Q: What does SG4 give for the calcium magnesium sulfide Ca5MgS6 [C2/m, no. 12] (remark: doubtful)?
A: The conduction-band effective mass is 0.42 m_e.

Task: estimate the PBEsol result for the rubidium gold sulfide RbAuS2 [P4/mbm, no. 127].
Answer: conduction-band effective mass 0.63 m_e

Q: What does HSE06+D3 give for a sheet of HgGaTeI [P3m1] (3 layers)?
A: The conduction-band effective mass is 0.13 m_e.

Task: estimate the r2SCAN result for the indium chromium aluminum oxide In2CrAlO6 [R3, no. 146].
Answer: conduction-band effective mass 0.34 m_e

Task: estimate the N12 result for CdGePAs [Cc, no. 9] (remark: doubtful: the gap is so narrow that the bands may be inverted).
Answer: conduction-band effective mass 0.03 m_e

Q: What does BEEF-vdW give for La2AgAs2S [C2/m, no. 12] (remark: doubtful)?
A: The conduction-band effective mass is 0.62 m_e.

Task: estimate the r²SCAN+rVV10+SOC result for a free-standing 2D crystal of InSbTe3 [Pnma, no. 62] (layer number N = 1).
Answer: conduction-band effective mass 0.69 m_e

Q: What does LDA give for a sheet of Ca2CdI6 [P-31m] (2 layers) (remark: doubtful)?
A: The conduction-band effective mass is 0.65 m_e.

Task: estimate the r²SCAN+D3(BJ) result for a free-standing 2D crystal of SiSe2 [P-4m2, no. 115] (2-layer-thick film).
Answer: conduction-band effective mass 0.24 m_e

Q: What does r2SCAN give for KFeGaH6 [C2]?
A: The conduction-band effective mass is 1.29 m_e.

Q: What does HSE06 give for CsRbCaH4 [Cmcm]?
A: The conduction-band effective mass is 0.73 m_e.

Task: estimate the PBEsol result for K2NaH3Cl6 [C2/m, no. 12].
Answer: conduction-band effective mass 0.48 m_e

Q: What does LDA give for the barium strontium bismuth sulfide Ba3SrBi2S [Immm, no. 71]?
A: The conduction-band effective mass is 0.20 m_e.

Task: estimate the PBEsol result for the beryllium cadmium selenide BeCd4Se5 [I-4, no. 82].
Answer: conduction-band effective mass 0.09 m_e

Task: estimate the r2SCAN result for Ba2Na2SeSF2 [Imma, no. 74].
Answer: conduction-band effective mass 0.38 m_e

Task: estimate the HISS result for the lead cadmium telluride Pb4CdTe5 [C2/m, no. 12] (remark: doubtful).
Answer: conduction-band effective mass 0.14 m_e

Task: estimate the HSE06+D3(BJ) result for a free-standing 2D crystal of TeAsCl [P63mc, no. 186] (layer number N = 1).
Answer: conduction-band effective mass 0.17 m_e

Task: estimate the PBEsol result for Sr5S4Se [C2/m, no. 12] (remark: doubtful).
Answer: conduction-band effective mass 0.39 m_e

Q: What does PBEsol give for the copper tin gallium oxide CuSn2GaO4 [C2/m, no. 12]?
A: The conduction-band effective mass is 0.55 m_e.

Task: estimate the HLE16 result for GeSeTe [I212121, no. 24].
Answer: conduction-band effective mass 0.42 m_e

Q: What does HISS give for a sheet of SnBiSbTe4 [P2/m] (2 layers)?
A: The conduction-band effective mass is 0.11 m_e.

Task: estimate the r2SCAN result for Cs4F3Br [Pmmm, no. 47].
Answer: conduction-band effective mass 0.43 m_e

Task: estimate the r2SCAN result for Mg2Al3GaO8 [Cm].
Answer: conduction-band effective mass 0.36 m_e

Q: What does PBEsol+D3 give for As3Se2SCl3 [R3, no. 146]?
A: The conduction-band effective mass is 0.32 m_e.